DFT results

HSE06+D3(BJ) gives monoclinic Sn₂NbZrTe₈ (Pm, no. 6) (remark: doubtful: it includes the strain energy of another functional's geometry) a formation energy from the elements of -0.38 eV atom⁻¹.

DFT (r2SCAN) predicts that triclinic CuZrF₆ (copper(II) hexafluorozirconate) (P1̄, no. 2) has a formation energy from the elements of -3.19 eV atom⁻¹.

MACE-MPA-0 (machine-learned potential) gives trigonal Al₂Ni₂LaMg (P3̄m1, no. 164) a formation energy from the elements of -0.43 eV atom⁻¹.

DFT (r2SCAN) gives orthorhombic SiNiGe (Pnma, no. 62) a formation energy from the elements of -0.06 eV atom⁻¹.